Simulation summary

Calculations on BiSb3Se6 in P21/m with r²SCAN+rVV10 yield an average Bi vibrational frequency ωav of 65 cm-1, an average Sb vibrational frequency ωav of 100 cm-1 and an average Se vibrational frequency ωav of 122 cm-1.
Calculations on Sr6Cr9O2S22 in R-3, No. 148 with r2SCAN yield an average Sr vibrational frequency ωav of 93 cm-1, an average Cr vibrational frequency ωav of 224 cm-1, an average O vibrational frequency ωav of 368 cm-1 and an average S vibrational frequency ωav of 233 cm-1.
Calculations on CoV3O8 in P1, No. 1 with r²SCAN+U yield an average Co vibrational frequency ωav of 219 cm-1, an average V vibrational frequency ωav of 337 cm-1 and an average O vibrational frequency ωav of 440 cm-1.
Calculations on Sr6CdSn(BO3)6 in R-3, No. 148 with r2SCAN yield an average Sr vibrational frequency ωav of 134 cm-1, an average Cd vibrational frequency ωav of 124 cm-1, an average Sn vibrational frequency ωav of 218 cm-1, an average B vibrational frequency ωav of 892 cm-1 and an average O vibrational frequency ωav of 469 cm-1.
With r2SCAN, we obtain for Ba4CaCu3O9 in Pm-3n, No. 223 an average phonon frequency of 254 cm-1, a Debye temperature θD from the average phonon frequency of 488 K, a width of the widest forbidden frequency range between phonon bands of 236 cm-1, a zero-point energy (ZPE) of 47.3 meV per atom and a specific heat capacity at constant volume cV (T = 298 K) of 0.395 J/(g K).
With r2SCAN, we obtain for GeSi3 in P-4m2, No. 115 an average Ge vibrational frequency ωav of 192 cm-1 and an average Si vibrational frequency ωav of 337 cm-1.
Calculations on VSe4 in C2/c, No. 15 with r²SCAN+rVV10 yield an average V vibrational frequency ωav of 262 cm-1 and an average Se vibrational frequency ωav of 148 cm-1.
With r²SCAN+rVV10, we obtain for KFe(CO)3(CN)3 in R-3 an average K vibrational frequency ωav of 128 cm-1, an average Fe vibrational frequency ωav of 374 cm-1, an average C vibrational frequency ωav of 751 cm-1, an average O vibrational frequency ωav of 457 cm-1 and an average N vibrational frequency ωav of 509 cm-1.
With r2SCAN, we obtain for LiGaAs2O7 in C2, No. 5 an average Li vibrational frequency ωav of 303 cm-1, an average Ga vibrational frequency ωav of 229 cm-1, an average As vibrational frequency ωav of 333 cm-1 and an average O vibrational frequency ωav of 479 cm-1.
With r2SCAN, we obtain for TlBiP2S6 in P2_1, No. 4 an average Tl vibrational frequency ωav of 36 cm-1, an average Bi vibrational frequency ωav of 64 cm-1, an average P vibrational frequency ωav of 404 cm-1 and an average S vibrational frequency ωav of 229 cm-1.
With r2SCAN, we obtain for CuMnZrS4 in Imma, No. 74 an average Cu vibrational frequency ωav of 127 cm-1, an average Mn vibrational frequency ωav of 168 cm-1, an average Zr vibrational frequency ωav of 135 cm-1 and an average S vibrational frequency ωav of 235 cm-1.
Calculations on Cu2HgSnTe2S2 in C2 with r²SCAN+rVV10 yield an average Cu vibrational frequency ωav of 116 cm-1, an average Hg vibrational frequency ωav of 59 cm-1, an average Sn vibrational frequency ωav of 131 cm-1, an average Te vibrational frequency ωav of 115 cm-1 and an average S vibrational frequency ωav of 249 cm-1.
Calculations on MgGa2Te4 in P-42m, No. 111 with r²SCAN+rVV10 yield an average Mg vibrational frequency ωav of 239 cm-1, an average Ga vibrational frequency ωav of 157 cm-1 and an average Te vibrational frequency ωav of 102 cm-1.
With r2SCAN, we obtain for Sc3Ni20B6 in Fm-3m, No. 225 an average Sc vibrational frequency ωav of 234 cm-1, an average Ni vibrational frequency ωav of 212 cm-1 and an average B vibrational frequency ωav of 486 cm-1.
With r²SCAN+rVV10, we obtain for Ga2TeSeS in Cc, No. 9 an average Ga vibrational frequency ωav of 172 cm-1, an average Te vibrational frequency ωav of 115 cm-1, an average Se vibrational frequency ωav of 135 cm-1 and an average S vibrational frequency ωav of 250 cm-1.
With r2SCAN, we obtain for ilmenite-type lithium metaniobate in R-3, No. 148 an average Li vibrational frequency ωav of 260 cm-1, an average Nb vibrational frequency ωav of 255 cm-1 and an average O vibrational frequency ωav of 443 cm-1.